When C_B–V_B in hexagonal BN (at the measured lattice, charge -2, atom: B with 4 N at 1.54 to 1.62 Å, 1.6 Å from the defect) is calculated with DFT (r2SCAN), the net Bader charge on B in the ground state is 2.24 e and the Bader charge difference Δq of B (defective minus pristine crystal) is 0.02 e.
We ran DFT (r2SCAN) on B_Al–Mg_Al in AlN (charge -1, atom: B with 4 N at 1.59 to 1.73 Å, part of the defect) and found that its net Bader charge on B in the ground state is 2.14 e.
We ran DFT (r2SCAN) on one B atom captured by the Nb monovacancy in hexagonal NbSi2 (space group P6222) (B coordinated by 4 Si) and found that its B Bader charge is -2.17 e and its V_Bader(B) is 14.0 Å³.
When an extra B atom in amorphous Ti42Si8N50 (in one cell, at the most stable site, with nearby atoms Si 1.91, Si 1.98, Ti 2.16, Ti 2.28, Ti 2.34, Ti 2.35 Å away) is calculated with DFT (r2SCAN) (remark: a learned potential made the glass), the q_Bader(B) is -2.39 e, the approximate partial atomic volume of boron is 4.7 Å³ and the max. host atom displacement (Si moves most) is 0.78 Å.
We ran DFT (r2SCAN) on B on Zr's site in amorphous Ru50Zr50 (mean over sites) (remark: a learned potential made the glass) and found that its q_Bader(B) is -0.43 e, its B Bader volume is 10.0 Å³, its B magnetic moment is 0 μ_B and its nearest-neighbor distance of B is 2.07 Å.
When a B atom (in BCl2; bonded to 2 Cl, and to 2 O of the surface) of the adsorbed product of the step O-H* + BCl3 → O-BCl2* + HCl on hydroxylated (-111) surface of monoclinic ZrO2 with 4.5 bridging OH groups per nm² (at a coverage of 0.75/nm²) is calculated with r2SCAN on r2SCAN+rVV10 geometries (remark: the product may have lower forms), the B Bader charge (ground state) is 2.21 e, the Bader atomic charge q(B) in the core-hole final state, hole charge counted is 1.48 e and the change in adsorbate Bader electron population from the ground state to the core-hole state (overestimates electron transfer) is 0.86.
We ran r2SCAN on r2SCAN+rVV10 geometries on a B atom (in BCl2; bonded to 2 Cl, and to Si of the surface) of reacted BCl3 (split into BCl2 (on Si) and Cl (on Si)) on bare Si(111), with adatoms and rest atoms (2×2) (coverage 0.65 per nm²) (remark: the real surface's full reconstruction is left out; other products may be lower) and found that its B Bader charge (ground state) is 0.82 e.
We ran DFT (r2SCAN) on B_i migration in orthorhombic MoN (space group Pnma) (B substitutional on a N site by kick-out in the ground state, highest saddle of 3D migration, B coordinated by 2 N) and found that its B Bader charge is 0.89 e and its V_Bader(B) is 4.3 Å³.
We ran DFT (r2SCAN) on a single interstitial B atom in a-Cu50Zr50 (seeded in the largest open-volume sites and relaxed, site-averaged) (remark: a learned potential made the glass) and found that its electrons lost by B at the lowest-barrier hop's transition state (Bader analysis) is -1.41 e, its V_Bader(B) at the lowest-barrier saddle point is 13.9 Å³, its magnetic moment of B at the saddle point of the lowest-barrier hop is 0 μ_B and its distance from B to its nearest atom at the easiest hop's saddle is 2.06 Å.
We ran DFT (r2SCAN) on (001) cleavage through a layer of substitutional B on Si sites in tetragonal MoSi2 (space group I4/mmm) (C11b structure, 2.44 B per nm² or 1 per 4 primitive cells of the plane, neutral cell, cut between atomic planes 1.33 Å apart, with Si outermost on both sides, with B in the crystal before cleaving) and found that its B Bader charge is -0.54 e, its d_min(B-Si) is 2.394 Å and its expansion perpendicular to the sheet is -0.03 Å.
When B trapped at a vacancy of C in WC (space group P-6m2) (B next to 6 W and 2 C) is calculated with DFT (r2SCAN), the B Bader charge is -0.89 e and the V_Bader(B) is 8.6 Å³.
When a single interstitial B atom in a-Zr41Si11N48 (seeded in the largest open-volume sites and relaxed, site-averaged) is calculated with DFT (r2SCAN) (remark: a learned potential made the glass), the electrons lost by B at the lowest-barrier hop's transition state (Bader analysis) is -0.50 e, the V_Bader(B) at the lowest-barrier saddle point is 14.1 Å³, the magnetic moment of B at the saddle point of the lowest-barrier hop is 0 μ_B and the distance from B to its nearest atom at the easiest hop's saddle is 1.71 Å.